Calculated properties

Au (space group Fm-3m), Zn on Au's site at the top of the slip by 1/6[11-2] on (111) / PBEsol on r2SCAN geometries (remark: not checked against measurements) / segregation energy at the site closest to the fault plane (negative = bound) -0.005 eV / E_seg at the most stable site near the fault, negative for binding -0.015 eV
Ag (space group Fm-3m, cubic), gold on the silver sublattice at the γus configuration for (111) slip by 1/6[11-2] / RPBE on r2SCAN geometries (remark: not checked against measurements) / segregation energy at the site closest to the fault plane (negative = bound) 0.001 eV
Sb substituting for one Zr atom at a depth of 4.3 Å in Si-terminated ZrSi2(021), axes c < a < b / BEEF-vdW on rescaled rev-vdW-DF2 geometries (remark: the same calculation in rev-vdW-DF2 missed its lab check on pure metals; reference state: metastable, as a structure with a displaced host atom lies lower) / solute segregation energy (zero at the corresponding site 4.6 Å deep, negative where this site is more stable) 0.18 eV
Si (space group Fd-3m, cubic), In_Si at the (111) intrinsic stacking fault, charge -1 / PBEsol on rescaled r2SCAN geometries (VASP) (remark: not checked against measurements) / segregation energy at the site closest to the fault plane (negative = bound) -0.100 eV
Nb (space group Im-3m, cubic), lithium on the niobium sublattice at the γus configuration for (110) slip by 1/2[1-11] / PBEsol on r2SCAN geometries (remark: not checked against measurements) / segregation energy at the site closest to the fault plane (negative = bound) -0.163 eV
SiC (space group P63mc, hexagonal), O_Si at the (4,1) SF on (0001), 4H polytype, Zhdanov numbers counted towards the Si face, charge 0 / r2SCAN (VASP) (remark: not checked against measurements) / segregation energy at the site closest to the fault plane (relative to the bulk hexagonal site, negative if bound) 0.007 eV / segregation energy E_seg for the most favorable site near the fault (referenced to the hexagonal site in the bulk, negative values indicate attraction) -0.011 eV
Al (space group Fm-3m, cubic), Rh_Al at the (111) intrinsic stacking fault / PBEsol on rescaled r2SCAN geometries (VASP) (remark: not checked against measurements; the reference site may not be converged) / segregation energy at the site closest to the fault plane (negative = bound) 0.094 eV / E_seg at the most stable site near the fault, negative for binding -0.070 eV
Ga_Co defect 3.0 Å beneath the Co/Si-terminated (100) surface of CoSi / r2SCAN+rVV10 on rescaled rev-vdW-DF2 geometries (remark: the same calculation in rev-vdW-DF2 missed its lab check on pure metals; the slab may have a lower magnetic state; metastable, as a structure with a displaced host atom lies lower) / solute segregation energy (zero at the corresponding site 4.3 Å deep, negative where this site is more stable) -0.51 eV
Ir (space group Fm-3m), interstitial C at the coherent twin boundary on (111) / DFT (r2SCAN) (remark: not checked against measurements) / minimum segregation energy over the fault sites (E_seg < 0 when bound) 0.110 eV / E_seg at the most stable site near the fault, negative for binding 0.045 eV
GaN (space group P63mc, hexagonal), Ga-site Zn at an IDB* on the (10-10) plane, charge -1 / DFT (r2SCAN) (remark: not checked against measurements) / segregation energy at the site closest to the fault plane (negative = bound) -0.061 eV
W (space group Im-3m), W vacancy at the top of the slip by 1/2[11-1] on (112) / DFT (r2SCAN) (remark: not checked against measurements; may be too low, as whole planes slid) / segregation energy at the site closest to the fault plane (negative = bound) -2.039 eV
Al3Sc (space group Pm-3m, cubic), Co_Sc at the (111) APB, with a shift of 1/2[1-10] / PBEsol on r2SCAN geometries (remark: not checked against measurements; the reference site may not be converged; a lower structure may be missing; this method finds another magnetic state) / segregation energy at the site closest to the fault plane (negative = bound) -0.554 eV